First-principles data

Within GGA-PBEsol, zinc blende GaN with Zn on 12.5% of the cation sites and Hf on 12.5% of the cation sites (stress-free, one quasi-random Ga36Zn6Hf6N48 cell) (remark: not checked against measurements) is found to have an energy above the wurtzite phase of -0.6 meV per formula unit.

a zb-Al₀.₆₇Sc₀.₃₃N supercell with Zn substituted at 12.5% of the cation positions and 4.17% of the N positions emptied to compensate (fully relaxed Al₂₆Sc₁₆Zn₆N₄₆ supercell, one special quasi-random structure) was studied in r²SCAN (remark: not checked against measurements), where its energy above the wurtzite phase equals 105.3 meV per formula unit.

tin-doped, cation-deficient Zn₀.₆₇Mg₀.₃₃O, hexagonal BN-like polymorph with planarity enforced, 2.08% dopant and 2.08% compensating vacancies on cation sites (fully relaxed Zn₃₀Mg₁₆SnO₄₈ supercell, one special quasi-random structure) was studied in r²SCAN (remark: not checked against measurements), where its energy above the wurtzite phase equals 22.6 meV per formula unit.

Within r²SCAN, layered hexagonal (held flat) Al0.83Sc0.17N with La on 2.08% of the cation sites (stress-free, one quasi-random Al39Sc8LaN48 cell) (remark: not checked against measurements) is found to have an energy above the wurtzite phase of 180.5 meV per formula unit.

Within DFT-LDA, Ga-doped rocksalt AlN with 33.3% of the cation sites substituted (fully relaxed Al₃₂Ga₁₆N₄₈ supercell, one special quasi-random structure) (remark: the same calculation in r2SCAN+rVV10 missed its lab check) is found to have an energy above the wurtzite phase of 462.0 meV per formula unit.

Within r²SCAN, titanium-doped, cation-deficient ZnO, hexagonal BN-like polymorph with planarity enforced, 2.08% dopant and 2.08% compensating vacancies on cation sites (fully relaxed Zn₄₆TiO₄₈ supercell, one special quasi-random structure) (remark: not checked against measurements) is found to have an energy above the wurtzite phase of 99.4 meV per formula unit.

zinc blende Al₀.₆₇Sc₀.₃₃N co-doped with 8.33% Mg and 8.33% Ti on the cation sites (fully relaxed Al₂₄Sc₁₆Ti₄Mg₄N₄₈ supercell, one special quasi-random structure) was studied in GGA-PBEsol (remark: not checked against measurements), where its energy above the wurtzite phase equals 117.6 meV per formula unit.

Within GGA-PBEsol, zinc blende GaN with Zn on 8.33% of the cation sites and Hf on 8.33% of the cation sites (stress-free, one quasi-random Ga40Zn4Hf4N48 cell) (remark: not checked against measurements) is found to have an energy above the wurtzite phase of 5.4 meV per formula unit.

Y-doped zinc-blende Al₀.₇₅Sc₀.₂₅N (12.5% of cations replaced) (fully relaxed Al₃₀Sc₁₂Y₆N₄₈ supercell, one special quasi-random structure) was studied in r²SCAN (remark: not checked against measurements), where its energy above the wurtzite phase equals 121.7 meV per formula unit.

Within GGA-PBEsol, Be-doped layered hexagonal ZnO (41.7% of cation sites, layers held flat) (fully relaxed Zn₂₈Be₂₀O₄₈ supercell, one special quasi-random structure) (remark: not checked against measurements) is found to have an energy above the wurtzite phase of 220.8 meV per formula unit.

Within HSE06 on r2SCAN+rVV10 geometries, h-BN-like bulk GaN (layers kept flat) with 18.8% of the cations replaced by Zn and 6.25% of the N atoms removed for charge compensation (fully relaxed Ga₃₉Zn₉N₄₅ supercell, one special quasi-random structure) (remark: not checked against measurements) is found to have an energy above the wurtzite phase of 360.5 meV per formula unit.

Within r²SCAN, rock salt-type GaN:Zn,Hf (4.17% Zn, 4.17% Hf, relative to all cations) (fully relaxed Ga₄₄Zn₂Hf₂N₄₈ supercell, one special quasi-random structure) (remark: the same calculation in r2SCAN+rVV10 missed its lab check) is found to have an energy above the wurtzite phase of 852.4 meV per formula unit.

Sc-doped layered hexagonal GaN (50% of cation sites, layers held flat) (fully relaxed Ga₂₄Sc₂₄N₄₈ supercell, one special quasi-random structure) was studied in DFT-LDA (remark: not checked against measurements), where its energy above the wurtzite phase equals 57.6 meV per formula unit.

Within HSE06 on r2SCAN+rVV10 geometries, rock salt-type AlN:Zn,Hf (12.5% Zn, 12.5% Hf, relative to all cations) (fully relaxed Al₃₆Zn₆Hf₆N₄₈ supercell, one special quasi-random structure) (remark: the same calculation in r2SCAN+rVV10 missed its lab check) is found to have an energy above the wurtzite phase of 256.6 meV per formula unit.

Within r2SCAN+rVV10, Gd-doped rocksalt Al₀.₆₇Sc₀.₃₃N with 4.17% of the cation sites substituted (fully relaxed Al₃₀Sc₁₆Gd₂N₄₈ supercell, one special quasi-random structure) (remark: this method missed its lab check) is found to have an energy above the wurtzite phase of 155.1 meV per formula unit.

Within DFT-LDA, (Zn, Zr) co-doped layered hexagonal AlN with 8.33% Zn and 8.33% Zr on the cation sites, layers held flat (fully relaxed Al₄₀Zn₄Zr₄N₄₈ supercell, one special quasi-random structure) (remark: not checked against measurements) is found to have an energy above the wurtzite phase of 153.4 meV per formula unit.